First-principles data

According to r2SCAN+U, CuCoScF7 [#1] (remark: the magnetic order is undecided) has a net spin moment of 0.07 μB/atom.
According to r2SCAN+rVV10, Bi2Cu2O5 [#84] has a cell volume per atom of 13.3 A^3/atom.